[PET-OMat-S (machine-learned potential)] Mg2WB6 in P6/mmm, -1% biaxial strain in the (0001) plane: mean atomic volume = 9.1 Å3/atom
[GFN1-xTB (tight binding)] monoclinic NbO8Ti3 in P2/m: mean atomic volume = 9.5 Å3/atom
[SevenNet-0 (machine-learned potential)] hexagonal BrMg2P in P-6m2: mean atomic volume = 24.7 Å3/atom
[MACE-MPA-0 (machine-learned potential)] monoclinic Hf2O8TiZr in Pm: mean atomic volume = 11.6 Å3/atom
[DFT-r2SCAN] orthorhombic AuBa2SbTe4 in Pmmm: mean atomic volume = 37.7 Å3/atom
[DFT-PBE] tetragonal Co9Ga4Nd in I4/mcm: mean atomic volume = 13.3 Å3/atom
[rev-vdW-DF2] trigonal SeTe7W4 in P3m1: mean atomic volume = 24.8 Å3/atom
[MACE-MPA-0 (machine-learned potential)] tetragonal O4TaV in I-4m2: mean atomic volume = 12.9 Å3/atom